Si(CH₃)(N(CH₃)₂) on the (110) surface of molybdenum was studied in rev-vdW-DF2 (remark: this method missed its lab check), where its formation energy with CH₄(g), SiH₄(g), NH₃(g) and H₂(g) as reference species equals -0.27 eV. atomic Si adsorbed on Si-terminated tetragonal MoSi2(112) precovered with 12.1 O per nm² (A = 1.24 nm²) was studied in r²SCAN+rVV10//rev-vdW-DF2 (remark: the same calculation in rev-vdW-DF2 missed its lab check on clean surfaces; the surface itself rearranges; the layer rearranges into a higher form than its reference, and a lower one may exist; the layer has a lower arrangement that the search missed; may include a further rebuilding of the surface), where its formation energy relative to SiH₄(g) and H₂(g) equals 0.73 eV and its E_ads − E_ads(clean surface), positive if weaker equals 0.80 eV.